First-principles data

Within ωB97M-V with measured sublimation enthalpies and rev-vdW-DF2's formation energy of the solid, the reaction Ni(iPr-amd)2(g) + 2/3 Si3H8(g) → NiSi2(s) + 2 CH3CH(CH3)NCCH2(g) + 2 CH3CN(g) + C2H2(g) + 20/3 H2(g) (iPr-amd: N,N'-diisopropylacetamidinate) (remark: this method missed its lab check) is found to have a ΔH<sub>rxn</sub>(298 K) of 5.98 eV. Within r²SCAN+rVV10, the reaction N-H* + RuO4 → N-RuO3(OH)* on a-Si<sub>2</sub>N<sub>2</sub>O surface with 1.7 NH<sub>2</sub> nm⁻², 3.4 OH nm⁻² and 3.4 NH nm⁻² (1.18 nm² supercell) (remark: one patch of a glass that a learned potential made; the slab has a lower form) is found to have a H–O separation at the saddle point for the bond that forms of 1.13 Å, a Ru–N separation at the saddle point for the bond that forms of 2.25 Å, a d<sub>TS</sub>(N–H) of the bond cleaved in the reaction of 1.38 Å and a lower bound on the magnitude of the imaginary vibrational frequency at the transition state of 974 cm⁻¹.